DFT results

We ran r2SCAN meta-GGA on an added silver atom in amorphous SiO2 with OH/Si = 1/6 (charge +1, mean over cells) (remark: the glass is a bond-switching model) and found that its Bader charge of Ag (at the start of migration) is 0.75 e, its net spin moment (at the start of migration) is 0.0 μB, its distance from Ag to its nearest atom (at the start of migration) is 2.35 Å and its strain energy of the glass (at the start of migration) is 0.37 eV.

When cleavage through a sheet of Ag on Cu sites in the (111) plane of Cu (copper) (Fm-3m) (18.09 Ag per nm² or 1 per primitive cell of the plane, neutral cell, cut between atomic planes 2.06 Å apart, with Ag on the relaxed surface after cleaving) is calculated with r2SCAN meta-GGA, the Bader charge of Ag is -0.03 e, the shortest Ag-Ag distance is 2.527 Å and the height of Ag above the outermost host atom is 2.38 Å.